When Ba2Ni3Al9 in C2/c is calculated with r2SCAN, the electrons per atom (filled shells, Ba 5p) is 5.9, the band centre from the Fermi level (filled shells, Ba 5p) is -13.02 eV, the electrons per atom (filled shells, Ni 3d) is 8.9, the band centre from the Fermi level (filled shells, Ni 3d) is -1.97 eV, the electrons per atom (filled shells, Al 3p) is 2.3 and the band centre from the Fermi level (filled shells, Al 3p) is -3.17 eV.

We ran r2SCAN on MnRhPdGe in I-4m2 and found that its electrons per atom (filled shells, Ge 4s) is 1.4, its band centre from the Fermi level (filled shells, Ge 4s) is -9.89 eV, its electrons per atom (filled shells, Ge 4p) is 3.0 and its band centre from the Fermi level (filled shells, Ge 4p) is -4.58 eV.

When ZnNiFeO(PO4)2 in Pnma is calculated with r2SCAN+U, the electrons per atom (filled shells, P 3p) is 1.0, the band centre from the valence band top (filled shells, P 3p) is -5.65 eV, the electrons per atom (filled shells, O 2p) is 5.1 and the band centre from the valence band top (filled shells, O 2p) is -3.43 eV.

We ran r2SCAN on Ba2LaAsO6 in Fm-3m and found that its electrons per atom (filled shells, As 4s) is 0.7, its band centre from the valence band top (filled shells, As 4s) is -8.36 eV, its electrons per atom (filled shells, As 4p) is 1.1, its band centre from the valence band top (filled shells, As 4p) is -4.57 eV, its electrons per atom (filled shells, O 2p) is 5.0 and its band centre from the valence band top (filled shells, O 2p) is -1.80 eV.

When K4GeBr6 in P4/mnc is calculated with r2SCAN+rVV10, the electrons per atom (filled shells, K 3p) is 6.0, the band centre from the valence band top (filled shells, K 3p) is -13.06 eV, the electrons per atom (filled shells, Ge 4s) is 1.9, the band centre from the valence band top (filled shells, Ge 4s) is -6.22 eV, the electrons per atom (filled shells, Ge 4p) is 1.7 and the electrons per atom (filled shells, Br 4p) is 5.6.

When TlCdRhCl6 in P312 is calculated with r2SCAN+rVV10, the electrons per atom (filled shells, Tl 6s) is 2.0, the band centre from the valence band top (filled shells, Tl 6s) is -3.27 eV, the electrons per atom (filled shells, Tl 6p) is 0.7, the electrons per atom (filled shells, Cd 4d) is 10, the band centre from the valence band top (filled shells, Cd 4d) is -7.37 eV and the electrons per atom (filled shells, Rh 4d) is 7.6.

We ran r2SCAN on MgPd6Te2 in P-62m and found that its electrons per atom (filled shells, Pd 4d) is 9.4, its band centre from the Fermi level (filled shells, Pd 4d) is -2.89 eV, its electrons per atom (filled shells, Te 5s) is 1.7, its band centre from the Fermi level (filled shells, Te 5s) is -12.49 eV, its electrons per atom (filled shells, Te 5p) is 4.0 and its band centre from the Fermi level (filled shells, Te 5p) is -4.90 eV.

We ran r2SCAN on PdPt2Ga6 in P-3m1 and found that its electrons per atom (filled shells, Pd 4d) is 9.2, its band centre from the Fermi level (filled shells, Pd 4d) is -3.92 eV, its electrons per atom (filled shells, Pt 5d) is 8.9, its band centre from the Fermi level (filled shells, Pt 5d) is -4.04 eV, its electrons per atom (filled shells, Ga 4s) is 1.1 and its band centre from the Fermi level (filled shells, Ga 4s) is -6.75 eV.

When CsMnICl2 in R-3m is calculated with r2SCAN+U+rVV10, the electrons per atom (filled shells, Cl 3p) is 5.7 and the band centre from the valence band top (filled shells, Cl 3p) is -2.92 eV.

We ran r2SCAN on Li4NbO4 in I4/m and found that its electrons per atom (filled shells, Nb 4d) is 2.9, its band centre from the Fermi level (filled shells, Nb 4d) is -4.21 eV, its electrons per atom (filled shells, O 2p) is 5.1 and its band centre from the Fermi level (filled shells, O 2p) is -3.54 eV.

When C4H6CdO2S4 in C2/c is calculated with r2SCAN+rVV10, the electrons per atom (filled shells, Cd 4d) is 10, the band centre from the valence band top (filled shells, Cd 4d) is -7.70 eV, the electrons per atom (filled shells, H 1s) is 0.6, the band centre from the valence band top (filled shells, H 1s) is -5.72 eV, the electrons per atom (filled shells, C 2p) is 2.4 and the band centre from the valence band top (filled shells, C 2p) is -5.79 eV.

When YPTeSe3 in P-1 is calculated with r2SCAN+rVV10, the electrons per atom (filled shells, Y 4d) is 1.8, the electrons per atom (filled shells, P 3p) is 3.0, the electrons per atom (filled shells, Te 5s) is 1.8, the band centre from the valence band top (filled shells, Te 5s) is -10.85 eV, the electrons per atom (filled shells, Te 5p) is 4.3 and the band centre from the valence band top (filled shells, Te 5p) is -2.39 eV.

When Na3CeU2Se6 in C2/m is calculated with r2SCAN+rVV10, the electrons per atom (filled shells, Se 4p) is 4.7 and the band centre from the valence band top (filled shells, Se 4p) is -3.35 eV.

We ran r2SCAN+rVV10 on C4H4ClNOS in P21/c and found that its electrons per atom (filled shells, N 2p) is 3.1, its band centre from the valence band top (filled shells, N 2p) is -5.07 eV, its electrons per atom (filled shells, S 3p) is 3.6, its band centre from the valence band top (filled shells, S 3p) is -3.86 eV, its electrons per atom (filled shells, Cl 3p) is 5.0 and its band centre from the valence band top (filled shells, Cl 3p) is -3.83 eV.

We ran r2SCAN on La5Rh2Sb in I4/mcm and found that its electrons per atom (filled shells, Sb 5s) is 1.5, its band centre from the Fermi level (filled shells, Sb 5s) is -9.47 eV, its electrons per atom (filled shells, Sb 5p) is 3.7 and its band centre from the Fermi level (filled shells, Sb 5p) is -2.76 eV.

When Mg14ZnCoO16 in Pmmm is calculated with r2SCAN+U, the electrons per atom (filled shells, Zn 3d) is 9.9, the band centre from the valence band top (filled shells, Zn 3d) is -5.06 eV, the electrons per atom (filled shells, Co 3d) is 7.2, the band centre from the valence band top (filled shells, Co 3d) is -2.62 eV, the electrons per atom (filled shells, O 2p) is 5.5 and the band centre from the valence band top (filled shells, O 2p) is -2.99 eV.

We ran r2SCAN on RbTlCO3 in C2/m and found that its electrons per atom (filled shells, Rb 4p) is 6.0, its band centre from the valence band top (filled shells, Rb 4p) is -9.53 eV, its electrons per atom (filled shells, Tl 6s) is 1.8, its band centre from the valence band top (filled shells, Tl 6s) is -3.21 eV, its electrons per atom (filled shells, Tl 6p) is 0.7 and its band centre from the valence band top (filled shells, Tl 6p) is -2.67 eV.

We ran r2SCAN on ordered ZnIn1.5Ga4.5 in Immm and found that its electrons per atom (filled shells, Ga 4s) is 1.2, its band centre from the Fermi level (filled shells, Ga 4s) is -5.92 eV, its electrons per atom (filled shells, Ga 4p) is 2.1 and its band centre from the Fermi level (filled shells, Ga 4p) is -3.97 eV.

When Cs2OSeCl4 in Cmcm is calculated with r2SCAN+rVV10, the electrons per atom (filled shells, Cs 5p) is 6.0, the band centre from the valence band top (filled shells, Cs 5p) is -6.06 eV, the electrons per atom (filled shells, O 2p) is 4.7, the band centre from the valence band top (filled shells, O 2p) is -2.61 eV, the electrons per atom (filled shells, Se 4p) is 2.3 and the band centre from the valence band top (filled shells, Se 4p) is -4.53 eV.

We ran r2SCAN on Lu3NiGa5 in P-62m and found that its electrons per atom (filled shells, Ga 4s) is 1.0, its band centre from the Fermi level (filled shells, Ga 4s) is -7.10 eV, its electrons per atom (filled shells, Ga 4p) is 2.3 and its band centre from the Fermi level (filled shells, Ga 4p) is -3.27 eV.

We ran r2SCAN on ScCo5 in F-43m and found that its electrons per atom (filled shells, Sc 3d) is 2.1, its band centre from the Fermi level (filled shells, Sc 3d) is -2.47 eV, its electrons per atom (filled shells, Co 3d) is 7.8 and its band centre from the Fermi level (filled shells, Co 3d) is -2.84 eV.

We ran r2SCAN+rVV10 on Rb2YUS4 in P2/m and found that its electrons per atom (filled shells, Rb 4p) is 6.0, its band centre from the Fermi level (filled shells, Rb 4p) is -12.56 eV, its electrons per atom (filled shells, Y 4d) is 1.7, its electrons per atom (filled shells, U 6d) is 2.0, its electrons per atom (filled shells, U 5f) is 3.1 and its band centre from the Fermi level (filled shells, U 5f) is -0.47 eV.

When CaLaRhGa in Amm2 is calculated with r2SCAN, the electrons per atom (filled shells, La 5d) is 2.3, the band centre from the Fermi level (filled shells, La 5d) is -1.98 eV, the electrons per atom (filled shells, La 4f) is 0.2, the band centre from the Fermi level (filled shells, La 4f) is -1.69 eV, the electrons per atom (filled shells, Rh 4d) is 8.4 and the band centre from the Fermi level (filled shells, Rh 4d) is -2.40 eV.

When AgAuGa2Te4 in I-4 is calculated with r2SCAN+rVV10, the electrons per atom (filled shells, Ga 4p) is 1.9, the electrons per atom (filled shells, Te 5s) is 1.7, the band centre from the valence band top (filled shells, Te 5s) is -11.76 eV, the electrons per atom (filled shells, Te 5p) is 4.4 and the band centre from the valence band top (filled shells, Te 5p) is -3.21 eV.